DFT results

MnS2 (Pa-3), -2.25% uniaxial strain along [111]
functional: GGA-PBEsol
a-axis lattice constant: 5.421 Å
density: 4.966 g cm⁻³
mean distance to the closest neighbouring atom: 2.238 Å
distance from manganese to the closest atom in its first coordination shell: 2.242 Å
longest Mn bond length in the first coordination shell: 2.276 Å
average strain perpendicular to the loading direction: 0.681 %
lab value: unstrained MnS2 (hauerite, Pa-3): density = 3.47 g/cm³ (natural mineral, specific gravity, 2.62% Fe)